DFT results

At the DFT (PBEsol) level, a GdKS2(11-20) slab in R-3m (6.1 Å film) shows an electron affinity of 3.03 eV.
At the HSE06+D3 level, a sheet of TaVMo2O11 in R3m (1 layer) (remark: doubtful) shows an electron affinity of 7.26 eV.